Calculated properties

A freestanding nanowire (growth direction [110], diameter 0.92 nm) of Nb3Al (Pm-3n, No. 223) (28 atoms/cell, cell formula Al7Nb21, 300 K, I ∥ wire axis) was studied in PBEsol on rescaled r2SCAN geometries (remark: not checked against measurements; functionals differ widely on its moments), where its Sharvin conductance equals 1.28 G₀, its G_ballistic/A equals 0.151 ×10¹⁵ S/m², its ballistic conductance per unit area relative to bulk equals 0.152 and its bulk-normalized conductivity (CRTA, same τ as bulk) equals 0.0430.

A freestanding nanowire (growth direction [110], diameter 1.28 nm) of HfN (Fm-3m, No. 225) (36 atoms/cell, cell formula Hf18N18, 300 K, I ∥ wire axis) was studied in RPBE on rescaled r2SCAN geometries (remark: not checked against measurements; another spin state competes), where its Sharvin conductance equals 3.78 G₀, its G_ballistic/A equals 0.222 ×10¹⁵ S/m², its ballistic conductance per unit area relative to bulk equals 0.196, its bulk-normalized conductivity (CRTA, same τ as bulk) equals 0.0577 and its relative contribution of the majority spin channel to the total ballistic conductance equals 59 %.

Within PBEsol + non-self-consistent spin-orbit coupling on rescaled r2SCAN geometries, a free-standing 0.81 nm diameter [100] nanowire of OsSi (Pm-3m) (12 atoms per repeat, as Os6Si6, 300 K, current along the wire) (remark: not checked against measurements; functionals differ widely on its moments; its moments gain little, and may vanish with more k-points) is found to have a Sharvin conductance at a Fermi-level offset of -0.2 eV of 6.31 G₀, a Sharvin conductance at a Fermi-level offset of -0.1 eV of 5.84 G₀, a Sharvin conductance at a Fermi-level offset of +0.1 eV of 5.14 G₀ and a Sharvin conductance at a Fermi-level offset of +0.2 eV of 5.15 G₀.

A freestanding nanowire (growth direction [110], diameter 1.36 nm) of Al3Zr (I4/mmm, No. 139) (D0₂₃ structure, 48 atoms per repeat unit, composition Al36Zr12, 300 K, current along the wire axis) was studied in PBEsol on rescaled r2SCAN geometries (remark: not checked against measurements; functionals differ widely on its moments; its moments gain little, and may vanish with more k-points), where its Sharvin conductance at a Fermi-level offset of -0.2 eV equals 4.77 G₀, its Sharvin conductance at a Fermi-level offset of -0.1 eV equals 5.09 G₀, its Sharvin conductance at a Fermi-level offset of +0.1 eV equals 7.17 G₀ and its Sharvin conductance at a Fermi-level offset of +0.2 eV equals 4.76 G₀.

Within PBEsol on rescaled r2SCAN geometries, a free-standing 0.95 nm diameter [2-1-10] nanowire of Al3Ir (P63/mmc) (20 atoms per repeat, as Al15Ir5, 300 K, current along the wire) (remark: not checked against measurements) is found to have a Sharvin conductance of 4.38 G₀, a G_ballistic/A of 0.475 ×10¹⁵ S/m², a ballistic conductance per unit area relative to bulk of 1.77 and a bulk-normalized conductivity (CRTA, same τ as bulk) of 1.09.

Within RPBE on rescaled PBEsol geometries, a free-standing 1 nm diameter [100] nanowire of Ni (Fm-3m) (26 atoms per repeat, 300 K, current along the wire) (remark: not checked against measurements; a lower magnetic state may have been missed) is found to have a Sharvin conductance at a Fermi-level offset of -0.2 eV of 12.2 G₀, a Sharvin conductance at a Fermi-level offset of -0.1 eV of 12.1 G₀, a Sharvin conductance at a Fermi-level offset of +0.1 eV of 12.2 G₀ and a Sharvin conductance at a Fermi-level offset of +0.2 eV of 11.9 G₀.

A freestanding nanowire (growth direction [100], diameter 0.58 nm) of HfSi2 (Cmcm, No. 63) (6 atoms/cell, cell formula Hf2Si4, 300 K, I ∥ wire axis) was studied in DFT (r2SCAN) (remark: not checked against measurements; magnetic here, unlike the bulk, perhaps spuriously; another spin state competes), where its Sharvin conductance equals 3.47 G₀, its G_ballistic/A equals 1.01 ×10¹⁵ S/m², its ballistic conductance per unit area relative to bulk equals 2.77, its bulk-normalized conductivity (CRTA, same τ as bulk) equals 2.07 and its relative contribution of the majority spin channel to the total ballistic conductance equals 42 %.

A freestanding nanowire (growth direction [100], diameter 0.81 nm) of IrSi (Pnma, No. 62) (20 atoms/cell, cell formula Ir10Si10, 300 K, I ∥ wire axis) was studied in PBEsol + non-self-consistent spin-orbit coupling on rescaled r2SCAN geometries (remark: not checked against measurements; partly reconstructed from the ideal cut), where its Sharvin conductance equals 1.35 G₀, its G_ballistic/A equals 0.206 ×10¹⁵ S/m², its ballistic conductance per unit area relative to bulk equals 1.07 and its bulk-normalized conductivity (CRTA, same τ as bulk) equals 0.947.

Within RPBE on rescaled r2SCAN geometries, a free-standing 1.15 nm diameter [2-1-10] nanowire of Ni2Al3 (P-3m1) (31 atoms per repeat, as Al19Ni12, 300 K, current along the wire) (remark: not checked against measurements) is found to have a Sharvin conductance of 6.16 G₀, a G_ballistic/A of 0.441 ×10¹⁵ S/m², a ballistic conductance per unit area relative to bulk of 0.767 and a bulk-normalized conductivity (CRTA, same τ as bulk) of 0.503.

Within RPBE on rescaled r2SCAN geometries, a freestanding nanowire (growth direction [110], diameter 0.96 nm) of RuSi (Pm-3m, No. 221) (24 atoms/cell, cell formula Ru12Si12, 300 K, I ∥ wire axis) (remark: not checked against measurements) is found to have a Sharvin conductance at a Fermi-level offset of -0.2 eV of 7.12 G₀, a Sharvin conductance at a Fermi-level offset of -0.1 eV of 7.03 G₀, a Sharvin conductance at a Fermi-level offset of +0.1 eV of 6.45 G₀ and a Sharvin conductance at a Fermi-level offset of +0.2 eV of 6.33 G₀.

A freestanding nanowire (growth direction [10-10], diameter 0.65 nm) of Pt2Al3 (P-3m1, No. 164) (15 atoms/cell, cell formula Al9Pt6, 300 K, I ∥ wire axis) was studied in DFT (r2SCAN) (remark: not checked against measurements; partly reconstructed from the ideal cut; very sensitive to the Fermi level), where its Sharvin conductance at a Fermi-level offset of -0.2 eV equals 2.89 G₀, its Sharvin conductance at a Fermi-level offset of -0.1 eV equals 3.31 G₀, its Sharvin conductance at a Fermi-level offset of +0.1 eV equals 1.56 G₀ and its Sharvin conductance at a Fermi-level offset of +0.2 eV equals 0.578 G₀.